Calculated properties

Task: estimate the r²SCAN+rVV10 result for the reaction Ga(CH3)3(g) → Ga(CH3)2* + CH3* (dissociative adsorption; Ga(CH3)2 goes to the As atom and CH3 to the Ga atom) at the two atoms of one dimer (bare Ga and bare As) on GaAs (001) (clean, c(4x4) alpha phase) (middle dimer in its block, cell area 1.28 nm²).
Answer: Ga-As internuclear distance across the new bond in the optimized product structure 2.48 angstrom and C-Ga internuclear distance across the new bond in the optimized product structure 1.96 angstrom